Calculated properties

Compound; Space group; Case; Theory; Remark; Result
ScTiFeRe3; R3m; -; r2SCAN; -; "density 12.24 g/cm³; mean distance to the nearest neighbour 2.710 Å; lattice constant a 5.136 Å; lattice constant c 12.61 Å; mean distance from Fe to its 6 nearest neighbours 2.571 Å; mean distance from Re to its 6 nearest neighbours 2.569 Å"
Mg2NiCu3; R-3m; -; EAM (force field); -; bulk modulus 113 GPa
AuCuGeMnSe₄; I-4; -; PET-OMat-S (machine-learned potential); -; volume 24.2 Å³/atom
CsCl-type RuV; -; -; MS0; -; formation energy -0.33 eV/atom
Ca₃F₃N; Pm-3m; -; r2SCAN+D3(BJ); -; volume 15.5 Å³/atom
InLaS₂; R-3m; -; vdW-DF; doubtful: the gap is so narrow that the bands may be inverted; hole mass (harmonic mean over directions) 0.319 m_e
Mg₄NbO₅; I4/m; -; AM05; -; density of states within about 0.4 eV of the Fermi level 0.410 states/eV per atom
S₂V; R-3m; -; rVV10; "not the ground state; doubtful"; "density 3.552 g/cm³; mean distance to the nearest neighbour 2.370 Å; lattice constant a 3.217 Å; lattice constant c 18.01 Å; mean distance from the V site to its 6 nearest neighbours 2.370 Å"
Al₆AsP₅; P3m1; -; BEEF-vdW; -; formation energy -0.62 eV/atom
β-CsH₃Si; -; -; r2SCAN; -; lowest optical phonon at the zone centre (negative if imaginary) 39.76 cm⁻¹
NbO₇Si₂Zr; C2; -; r2SCAN; doubtful: the cells may be in different spin or electronic states, so their differences needn't come from the stated change; "lattice constant a 6.661 Å; lattice constant b 7.968 Å; lattice constant c 5.010 Å; β of the conventional cell 98.85 °; mean distance from the Nb site to its 6 nearest neighbours 2.161 Å"
PtN2O2; R-3m; -; LDA; doubtful: it relaxed to a cell whose proportions differ from the given one's by over 8%; static dielectric constant 6.2
AlMgZn; Imma; -; AM05; -; formation energy -0.04 eV/atom
HgPb₄Se₄Te; I4/m; -; LDA; doubtful: it includes the strain energy of another functional's geometry; formation energy -0.37 eV/atom
CdMgO₂; R3m; +3.6% biaxial strain in the (0001) plane; PET-OMat-S (machine-learned potential); -; volume 15.2 Å³/atom
BrTeTl₃; C2/m; +3% biaxial strain in the (100) plane; r2SCAN; -; theoretical band gap 0.62 eV
B₄NbTa₂Zr; Pmm2; -; LDA; doubtful: it includes the strain energy of another functional's geometry; formation energy -0.81 eV/atom
CrB-type NbB; Cmcm; +1.5% biaxial strain in the (010) plane; PET-OMat-S (machine-learned potential); -; "energy relative to the unstrained cell 8.668 meV/atom; mean in-plane stress, positive in tension 7.918 GPa"
Hf₂O₈SiSn; C2/m; -; PBEsol; -; "transverse speed of sound in a polycrystal 3.793 km/s; elastic Debye temperature 562.8 K"
orthorhombic Bi₂O₅Si; Cmc2₁; -1.5% biaxial strain in the (100) plane; r2SCAN; -; "lowest optical phonon at the zone centre (negative if imaginary) 54.89 cm⁻¹; mean electronic relative permittivity 4.585; long-wavelength refractive index (mean over directions) 2.141"
LiRhS2; R-3m; -; HSE06; -; theoretical band gap 2.04 eV
Mg5S4Te; I-4m2; +2% biaxial strain in the (001) plane, other dimensions held; r2SCAN+D3(BJ)-ATM; -; static dielectric constant 6.9
CuIn4Sb; C2/m; on the lattice of AgIn4Sb; HISS+SOC; -; theoretical band gap 0.00 eV
Bi₂KMg₂Na; P4mm; -; B3LYP; -; theoretical band gap 1.09 eV